First-principles data

1. Si$_{3}$H, 2D slab, biaxial in-plane strain ε = -1%: HSE06 hybrid DFT calculated smallest direct gap 2.395 eV
2. Zn$_{3}$Hg$_{2}$SeTe$_{4}$ (space group Imm2, #44), biaxial ε$_{∥}$ = -1.5%, (001) plane: PET-OMat-S (machine-learned potential) volume 30.7 Å³ per atom
3. K5AgTe3 (space group P-62m): SevenNet-l3i5 (machine-learned potential) formation energy -0.84 eV per atom
4. FeLi$_{2}$P$_{2}$S$_{6}$ (space group P312, #149): r2SCAN+rVV10 net magnetic moment 0.36 μB per atom
5. TiSnPb$_{2}$O$_{6}$ (space group Pmm2, #25), shear strain of +2.25% between the [100] and [001] directions: DFT (PBEsol) mean electron effective mass 0.69 electron masses
6. ordered W$_{0.5}$Mo$_{0.5}$Al$_{5}$ (space group P312, #149), shear strain of +6.75% between the [11-20] and [1-100] directions: DFT (PBE) density of states within about 0.4 eV of the Fermi level 0.210 states/eV per atom, shear stress 5.767 GPa
7. WZrO$_{2}$ (space group P-6, #174): WC calculated band gap 0.00 eV
8. AlCu (space group P4/mmm): PBE+D3 density of states within about 0.2 eV of the Fermi level 0.323 states/eV per atom, mean Fermi velocity 8.846 10⁵ m/s
9. lithium hydroxide (space group P4/nmm, #129), biaxial ε$_{∥}$ = -2%, (001) plane: PET-OMat-S+D3(BJ) (machine-learned potential) energy relative to the unstrained cell 2.170 meV/atom, mean in-plane stress, positive in tension -1.950 GPa
10. NiCoGeSi (space group Pmm2, #25): WC calculated band gap 0.00 eV
11. YAlO3 (space group R32), at 8 GPa: DFT (PBEsol) calculated band gap 4.21 eV
12. ordered Ge$_{0.125}$Si$_{0.875}$ (space group Cm, #8), initialized in the P1 phase: DFT (PBE) (remark: doubtful: it includes the strain energy of another functional's geometry) formation energy 0.01 eV per atom
13. tetragonal BiOCl (space group P4/nmm): WC mean electron effective mass 0.37 electron masses
14. Mg3Hg3Se5S (space group Cm), +1.5% biaxial strain in the (001) plane, other dimensions held: DFT (PBE) (remark: doubtful: the gap is so narrow that the bands may be inverted) mean electron effective mass 0.04 electron masses
15. aluminium niobate (space group P2$_{1}$/c, #14): MACE-MPA-0 (machine-learned potential) (remark: without LO-TO splitting) highest zone-center phonon frequency 759 cm⁻¹
16. Ga4Br7 (space group R-3m): HSE06@PBE calculated band gap 2.87 eV
17. Pd$_{3}$Pt$_{3}$La$_{2}$ (space group P-4m2, #115): PET-OMAD-S (machine-learned potential) formation energy -0.69 eV per atom
18. MnFeGa2F10 (space group C2/m): DFT (PBE) net magnetic moment 0.64 μB per atom
19. Lu$_{2}$Rb$_{3}$P$_{3}$ (space group R-3m, #166): PET-OMAD-S (machine-learned potential) bulk modulus 25 GPa
20. ZrTiNi2Si4 (space group Pm): PET-OMat-S (machine-learned potential) shear modulus (Hill average) 66.39 GPa, Young's modulus (Hill average) 173.5 GPa
21. ordered Si$_{0.5}$Ge$_{0.5}$ (space group Pmma, #51), under uniaxial strain of +3.6% in the [001] direction: DFT (PBEsol) (remark: doubtful: so small a gap may close between the k-points) calculated band gap 0.04 eV [observed: Si0.5Ge0.5 (alloy, amorphous): optical gap 1.43 eV (film, hydrogenated a-Si,Ge:H, about 50 at.% Ge, magnetron sputtered, Tauc plot)]
22. VSSe (space group P-6m2, #187), biaxial ε$_{∥}$ = +2%, (0001) plane: PBE+D3(BJ) calculated band gap 0.00 eV
23. AlCaNaAs$_{2}$ (space group Pmmm, #47): PBE+SOC calculated band gap 0.00 eV
24. TiHf$_{2}$CN$_{2}$ (space group Imm2, #44), biaxial ε$_{∥}$ = +0.75%, (001) plane: DFT-LDA density of states within about 0.2 eV of the Fermi level 0.325 states/eV per atom
25. Pt$_{2}$CoFeB$_{4}$ (space group Pm, #6), biaxial ε$_{∥}$ = +0.8%, (100) plane: DFT-LDA lattice constant a 3.790 Å, lattice constant b 3.044 Å, lattice constant c 6.347 Å, density 12.43 g/cm³, mean distance to the nearest neighbour 1.944 Å, shortest distance from B to its first shell of neighbours 1.808 Å
26. SnSi$_{6}$C$_{7}$ (space group R3m, #160), pressurized to 8 GPa: DFT (PBE) lattice constant a 3.125 Å, lattice constant c 53.95 Å, density 4.054 g/cm³, mean distance to the nearest neighbour 1.883 Å, shortest distance from Sn to its first shell of neighbours 2.036 Å, longest distance from Sn to its first shell of neighbours 2.178 Å
27. CdMg$_{2}$PAs (space group P3m1, #156), ε$_{biax}$ = +2.4% in the (0001) plane, all other strains zero: PBE0@PBE calculated band gap 1.33 eV
28. SnO2 (space group P42/nmc): WC calculated band gap 1.04 eV [observed: SnO2 (phase not stated): band gap 3.6 eV (macroscopic bulk)]
29. YNbC2 (space group R-3m): PET-OMat-S (machine-learned potential) formation energy -0.46 eV per atom
30. Al$_{5}$N$_{2}$P$_{3}$ (space group Imm2, #44): DFT (PBEsol) density 2.721 g/cm³, mean distance to the nearest neighbour 2.076 Å, lattice constant a 3.512 Å, lattice constant b 18.39 Å, lattice constant c 4.835 Å, mean distance from the Al site to its first shell of neighbours 2.087 Å
31. ScInB$_{2}$S$_{6}$ (space group R-3, #148): HSE06 hybrid DFT calculated smallest direct gap 2.591 eV
32. WTiSi$_{4}$ (space group Cmmm, #65): r2SCAN+rVV10 density of states within about 0.2 eV of the Fermi level 0.344 states/eV per atom